Simulation summary

At the r2SCAN+rVV10 level, the reaction Ta(NtBu)(NMe2)3 → Ta(NtBu)(NMe2)2* + NMe2* (Ta(NtBu)(NMe2)3 = (tert-butylimido)tris(dimethylamido)tantalum) at a full inhibitor layer of butanethiol (bound by BuSH → C4H9* + S* + ½ H2; 2.7 per nm²) on bare tungsten(110) (1.48 nm² of surface per supercell) (remark: the inhibitors move aside, over an unknown barrier) shows a Bader charge of the reacting W atom at the transition state of 0.48 e, a Bader charge of the reacting Ta atom at the transition state of 2.39 e and a Bader charge of the reacting N atom at the transition state of -1.18 e.